Simulation summary

## K₂Ag₂NiCl₆ (C2/m)
r2SCAN+U+rVV10 results
net spin moment: 0.18 μB per atom

## Ra₂LuMoO₆ (Immm)
r2SCAN+U results
net spin moment: 0.00 μB per atom

## LiCuNp₂O₂Se₂ (P4̄m2)
DFT (r2SCAN) results
net spin moment: 0.00 μB per atom

## Ca3Ga (P42/n)
DFT (r2SCAN) results
net spin moment: 0.24 μB per atom

## CsYMnCl₆ (P312)
r2SCAN+U+rVV10 results
net spin moment: 0.56 μB per atom

## PaOI (C2/m)
r2SCAN+rVV10 results
net spin moment: 0.33 μB per atom

## KPuO(AsO₄) (C2/c)
r2SCAN+U results
net spin moment: 0.50 μB per atom

## RhPdPt4 (Fddd)
DFT (r2SCAN) results
net spin moment: 0.42 μB per atom

## ZnNiFe₄O₈ (R3m)
r2SCAN+U results
net spin moment: 0.86 μB per atom
experimental value: Zn0.5Ni0.5Fe2O4 (alloy, spinel, Fd-3m): saturation moment per atom 0.714 μB (low temperature)

## W₂MnFe₅B₂ (P4/mbm)
DFT (r2SCAN) results
net spin moment: 0.09 μB per atom

## Tl3CuCd2F9 (C2/m)
r2SCAN+U results
net spin moment: 0.00 μB per atom

## FeCo₇ (Fm3̄m)
DFT (r2SCAN) results
net spin moment: 1.94 μB per atom

## huntite-type YbAl₃(BO₃)₄
DFT (r2SCAN) results
net spin moment: 0.05 μB per atom

## Yb₂PdWO₆ (C2/m)
r2SCAN+U results
net spin moment: 0.20 μB per atom

## K3Mg2USe6 (C2/m)
r2SCAN+rVV10 results
net spin moment: 0.00 μB per atom

## TiFe4In (F-43m)
DFT (r2SCAN) results
net spin moment: 1.28 μB per atom